According to DFT-r2SCAN, Ca3Al2Si2 [Immm] has a percent change of axes for 1 percent of volume (a) of 0.25, a percent change of axes for 1 percent of volume (b) of 0.48 and a percent change of axes for 1 percent of volume (c) of 0.28. According to r2SCAN+rVV10, BaCuSb [#194] has a percent change of axes for 1 percent of volume (a) of 0.27 and a percent change of axes for 1 percent of volume (c) of 0.46. At the DFT-r2SCAN level, LiNi<sub>2</sub>P<sub>2</sub> [#139] shows a percent change of axes for 1 percent of volume (a) of 0.40 and a percent change of axes for 1 percent of volume (c) of 0.20. At the r2SCAN+rVV10 level, TiS<sub>2</sub> (titanium disulfide) [#166] shows a percent change of axes for 1 percent of volume (a) of 0.11 and a percent change of axes for 1 percent of volume (c) of 0.78. According to DFT-r2SCAN, LaGa2Al2 [I4/mmm] has a percent change of axes for 1 percent of volume (a) of 0.34 and a percent change of axes for 1 percent of volume (c) of 0.33. According to DFT-r2SCAN, Sr<sub>3</sub>NbO<sub>6</sub> [#14] (remark: In frozen waves, with the same functional and other k-points, the mode nearest to the one at 229i cm⁻¹ lies at 209i, so that frequency is doubtful; In frozen waves, with the same functional and other k-points, the mode nearest to the one at 166i cm⁻¹ lies at 147i, so that frequency is doubtful; In frozen waves, with the same functional and other k-points, the mode nearest to the one at 162i cm⁻¹ lies at 147i, so that frequency is doubtful) has a percent change of axes for 1 percent of volume (a) of 0.28, a percent change of axes for 1 percent of volume (b) of 0.29 and a percent change of axes for 1 percent of volume (c) of 0.41. According to DFT-r2SCAN, SrB<sub>2</sub>S<sub>4</sub> [#14] has a percent change of axes for 1 percent of volume (a) of 0.35, a percent change of axes for 1 percent of volume (b) of 0.22 and a percent change of axes for 1 percent of volume (c) of 0.29. According to DFT-r2SCAN, LaSn<sub>2</sub> [#65] has a percent change of axes for 1 percent of volume (a) of 0.09, a percent change of axes for 1 percent of volume (b) of 0.86 and a percent change of axes for 1 percent of volume (c) of 0.05. At the DFT-r2SCAN level, CuMg2InS4 [I-42m] shows a percent change of axes for 1 percent of volume (a) of 0.34 and a percent change of axes for 1 percent of volume (c) of 0.33. At the DFT-r2SCAN level, PrNiIn [#189] shows a percent change of axes for 1 percent of volume (a) of 0.35 and a percent change of axes for 1 percent of volume (c) of 0.30. At the r2SCAN+rVV10 level, Cd<sub>4</sub>TeSe<sub>2</sub>S [#121] shows a percent change of axes for 1 percent of volume (a) of 0.33 and a percent change of axes for 1 percent of volume (c) of 0.33. At the DFT-r2SCAN level, MgTiN<sub>2</sub> [#62] shows a percent change of axes for 1 percent of volume (a) of 0.37, a percent change of axes for 1 percent of volume (b) of 0.30 and a percent change of axes for 1 percent of volume (c) of 0.33. At the r2SCAN+U level, SrFe<sub>3</sub>(P<sub>2</sub>O<sub>7</sub>)<sub>2</sub> [#14] shows a percent change of axes for 1 percent of volume (a) of 0.36, a percent change of axes for 1 percent of volume (b) of 0.44 and a percent change of axes for 1 percent of volume (c) of 0.26. At the DFT-r2SCAN level, Au<sub>2</sub>InGa<sub>2</sub> [#194] shows a percent change of axes for 1 percent of volume (a) of 0.39 and a percent change of axes for 1 percent of volume (c) of 0.22. At the DFT-r2SCAN level, Ca<sub>3</sub>(BO<sub>3</sub>)As [#194] shows a percent change of axes for 1 percent of volume (a) of 0.25 and a percent change of axes for 1 percent of volume (c) of 0.50. According to DFT-r2SCAN, trigonal K<sub>3</sub>ErV<sub>2</sub>O<sub>8</sub> has a percent change of axes for 1 percent of volume (a) of 0.27 and a percent change of axes for 1 percent of volume (c) of 0.47. At the DFT-r2SCAN level, YMnGe [#62] shows a percent change of axes for 1 percent of volume (a) of 0.30, a percent change of axes for 1 percent of volume (b) of 0.28 and a percent change of axes for 1 percent of volume (c) of 0.42. At the r2SCAN+U level, Sr<sub>2</sub>CrMoO<sub>6</sub> [#12] shows a percent change of axes for 1 percent of volume (a) of 0.32, a percent change of axes for 1 percent of volume (b) of 0.36 and a percent change of axes for 1 percent of volume (c) of 0.33. According to r2SCAN+rVV10, ordered ZnTe<sub>0.25</sub>Se<sub>0.75</sub> [#160] has a percent change of axes for 1 percent of volume (a) of 0.34 and a percent change of axes for 1 percent of volume (c) of 0.32. At the DFT-r2SCAN level, scheelite-type calcium molybdate [#88] shows a percent change of axes for 1 percent of volume (a) of 0.30 and a percent change of axes for 1 percent of volume (c) of 0.41. At the DFT-r2SCAN level, Ta3S4 [P63/m] shows a percent change of axes for 1 percent of volume (a) of 0.49 and a percent change of axes for 1 percent of volume (c) of 0.02. At the DFT-r2SCAN level, TiTe [P63/mmc] shows a percent change of axes for 1 percent of volume (a) of 0.49 and a percent change of axes for 1 percent of volume (c) of 0.03. At the DFT-r2SCAN level, Sr2RhO4 [I4/mmm] shows a percent change of axes for 1 percent of volume (a) of 0.31 and a percent change of axes for 1 percent of volume (c) of 0.38. According to DFT-r2SCAN, Ba<sub>3</sub>In<sub>2</sub>O<sub>5</sub>F<sub>2</sub> [#139] has a percent change of axes for 1 percent of volume (a) of 0.25 and a percent change of axes for 1 percent of volume (c) of 0.49. At the r2SCAN+rVV10 level, AgGaTeS [#24] shows a percent change of axes for 1 percent of volume (a) of 0.51, a percent change of axes for 1 percent of volume (b) of 0.11 and a percent change of axes for 1 percent of volume (c) of 0.37. According to DFT-r2SCAN, Cu3Si [I4/mmm] has a percent change of axes for 1 percent of volume (a) of 0.34 and a percent change of axes for 1 percent of volume (c) of 0.32. At the DFT-r2SCAN level, V<sub>2</sub>CP MAX phase shows a percent change of axes for 1 percent of volume (a) of 0.36 and a percent change of axes for 1 percent of volume (c) of 0.27. According to r2SCAN+rVV10, ordered MgTe<sub>0.8</sub>Se<sub>0.2</sub> [#156] has a percent change of axes for 1 percent of volume (a) of 0.34 and a percent change of axes for 1 percent of volume (c) of 0.33. At the DFT-r2SCAN level, orthorhombic bismuth vanadate shows a percent change of axes for 1 percent of volume (a) of 0.18, a percent change of axes for 1 percent of volume (b) of 0.36 and a percent change of axes for 1 percent of volume (c) of 0.46. At the DFT-r2SCAN level, Sr<sub>3</sub>Ge<sub>2</sub>O<sub>7</sub> [#139] shows a percent change of axes for 1 percent of volume (a) of 0.34 and a percent change of axes for 1 percent of volume (c) of 0.31. According to r2SCAN+rVV10, Bi<sub>10</sub>Te<sub>3</sub> [#166] has a percent change of axes for 1 percent of volume (a) of 0.15 and a percent change of axes for 1 percent of volume (c) of 0.70. At the DFT-r2SCAN level, chalcopyrite MgSiP2 [I-42d] shows a percent change of axes for 1 percent of volume (a) of 0.24 and a percent change of axes for 1 percent of volume (c) of 0.53.